{"compound": "bare Rh(111)", "system": "surface Rh atom (bonded to 9 Rh, and to 2 C of the adsorbate; 0.1 Å above the adsorbate-free surface's top heavy atom; one of 2 alike) beside intact adsorbed aniline, coverage 1.01 per nm²", "method": "RPBE ΔSCF on r2SCAN+rVV10 geometries", "remark": "its lab check passed, but had no case like this", "Rh 3d5/2 BE (vs. EF, one-point calibration to experiment) [eV]": 307.16, "Rh 3d5/2 relative binding energy (substrate line set to zero) [eV]": -0.06}
{"compound": "HfSb", "space_group": "#63", "system": "structure optimized with r2SCAN, axes chosen so that c > b > a", "method": "DFT (r2SCAN)", "ballistic conductance per unit area across the (111) plane [×10¹⁵ S/m²]": 0.274}
{"compound": "AbC CbA-stacked bilayer PtSe2 with antiparallel layer orientation", "system": "compressed along the stacking direction at 4 GPa, stacking written bottom first, anions in caps", "method": "rev-vdW-DF2", "remark": "not checked against measurements; sensitive to the choice of valence shells", "H − H(AbC AcB) [meV per unit cell]": 384.51, "interlayer gap Δz between the interfacial atomic planes [Å]": 3.297}
{"compound": "gas-phase dissociative ionization e⁻ + AlMe2(NMe2) → AlMe2 + NMe2⁺ + 2 e⁻", "method": "PBE0-D3(BJ)//ωB97X-D3(BJ)", "remark": "not checked against measurements; a ground state's spin is unsure; the ion is taken intact, though it has a lower isomer", "thermochemical reaction threshold ΔE(0 K) [eV]": 12.53}
{"compound": "elemental ruthenium", "space_group": "#194", "system": "Cl interstitial, P_HCl = P_H2 = 1 bar, solid solution only, compounds not considered", "method": "RPBE on rescaled r2SCAN geometries", "remark": "not checked against measurements; the small cell strains the interstitial, raising its energy", "log₁₀ solubility of Cl (Cl/host atomic ratio) at 100 °C": -111.0, "log₁₀ solubility of Cl (Cl/host atomic ratio) at 400 °C": -63.9, "log₁₀ solubility of Cl (Cl/host atomic ratio) at 800 °C": -42.0}
{"compound": "aqueous cleavage of the Si-O bond of Si(CH2SiH3)(OH)2-OSiH3 (a cluster model of a low-k film or a silane's monolayer) by HF with H3O⁺", "system": "associative reaction path, 1 M etchant as a preformed complex, 3 added explicit waters", "method": "ωB97M-V/C-PCM//B3LYP-D4", "remark": "this method missed its lab check", "complexation free energy at 25 °C (reactant complex minus separated reactants) [kJ/mol]": 13.7, "Gibbs activation energy ΔG‡ of TS1 measured from the separate reactants (3 H transfers with formation of the Si-F bond, 25 °C) [kJ/mol]": 66.5, "free-energy difference at 25 °C (first intermediate, an adduct, minus separated reactants) [kJ/mol]": 25.6, "G_rel of intermediate 2 (adduct, 25 °C, reference: reactants at infinite separation) [kJ/mol]": 21.6, "free energy of the third activated complex (H transfer) relative to the sum of the individual reactant free energies at 25 °C [kJ/mol]": 48.7, "relative free energy ΔG of the adduct INT3 at 25 °C with the separated reactants as reference [kJ/mol]": 33.9}
{"compound": "the gas-phase dissociative ionization e⁻ + InH2(NHtBu) → InH(NHtBu) + H⁺ + 2 e⁻", "method": "CCSD(T)//ωB97X-D3(BJ)", "remark": "not checked against measurements", "thermochemical reaction threshold ΔE(0 K) [eV]": 16.66}
{"compound": "wz-Al0.83Sc0.17N with a cation-site Lu concentration of 16.7%", "system": "no applied stress, one SQS realization with cell contents Al32Sc8Lu8N48", "method": "r2SCAN+rVV10", "effective coordination number around Al": 4.0, "mean bond length of aluminum atoms [Å]": 1.911, "effective coordination number around Lu": 4.0, "mean bond length of lutetium atoms [Å]": 2.153, "effective coordination number around Sc": 4.0, "mean bond length of scandium atoms [Å]": 2.085}
{"compound": "regular Hf–O bond near the interface between amorphous InGa3Zn2O8 and amorphous HfO2 on top of it", "system": "1.6 Å into the amorphous HfO2 from interface 2, total charge 0, reaction: Hf-O + H2 → Hf-H + H-O", "method": "HISS", "remark": "one path at one site in one model; not checked against measurements", "forward reaction barrier [eV]": 0.93, "ETS − EFS [eV]": 0.40, "reaction energy (negative = exothermic) [eV]": 0.53}
{"compound": "copper", "space_group": "#225", "system": "interstitial C-C pair, supercell size: 108 sites", "method": "DFT (r2SCAN)", "remark": "not checked against measurements", "binding energy Eb in the most energetically favorable arrangement identified (positive values indicate attraction) [eV]": 0.137}
{"compound": "the reaction iPr-dad* → 2 CH3CH(CH3)NCH* on Ni/Si-terminated NiSi(111)", "system": "iPr-dad: 1,4-diisopropyl-1,4-diazabutadiene", "method": "rev-vdW-DF2", "remark": "this method missed its lab check; the barrier may be too low, as DFT didn't follow the whole path", "transition-state level on the energy profile, with the gas-phase reactant as zero [eV]": -2.80}
{"compound": "oxygen vacancy in low-density amorphous InGaZnO4 (5.53 g/cm³)", "system": "simulation cell of 168 atoms, sample ID 1", "method": "r2SCAN + transition-state theory", "remark": "a learned potential made the glass; not checked against measurements", "log10 of the defect diffusion coefficient in cm²/s at 100 °C, with the Fermi level at the CBM and trapping at charge 0": -20.4, "log10 of the defect diffusion coefficient in cm²/s at 200 °C, with the Fermi level at the CBM and trapping at charge 0": -16.5, "log10 of the defect diffusion coefficient in cm²/s at 300 °C, with the Fermi level at the CBM and trapping at charge 0": -14.0, "log10 of the defect diffusion coefficient in cm²/s at 400 °C, with the Fermi level at the CBM and trapping at charge 0": -12.2}